[r2SCAN] monoclinic Zr6Al2S (P21/c): g(EF) = 0.86 per eV per atom
[r²SCAN+rVV10] La6Si2PBr3 (C2/m): g(EF) = 0.47 per eV per atom
[r2SCAN] Zr6PdTe2 (P-62m): g(EF) = 0.50 per eV per atom
[r2SCAN] Rh5Sn2Ge (Pbam): g(EF) = 0.83 per eV per atom
[r²SCAN+rVV10] monoclinic RbPTeSe3 (C2/m): g(EF) = 0.30 per eV per atom
[r2SCAN] Tb3Os (Pnma): g(EF) = 0.64 per eV per atom
[r²SCAN+rVV10] hexagonal Ba3SnN (P63/mmc): g(EF) = 0.65 per eV per atom
[r2SCAN] LaPd2Al (Pnma): g(EF) = 0.47 per eV per atom
[r2SCAN] tetragonal BaMgPt2In (I-4m2): g(EF) = 0.46 per eV per atom
[r2SCAN] MoSi (Pnma): g(EF) = 0.11 per eV per atom
[r2SCAN] orthorhombic CuAg14Zn (Amm2): g(EF) = 0.29 per eV per atom
[r2SCAN] monoclinic Sc5S7 (C2/m): g(EF) = 0.17 per eV per atom
[r2SCAN] Y3Ir2Sn3 (Cmcm): g(EF) = 0.48 per eV per atom
[r2SCAN] tetragonal Zr11Sb18 (I-42d): g(EF) = 0.30 per eV per atom
[r2SCAN] cubic BaSrPtAg (F-43m): g(EF) = 0.55 per eV per atom
[r2SCAN] orthorhombic Cu3Zn2 (Fdd2): g(EF) = 0.22 per eV per atom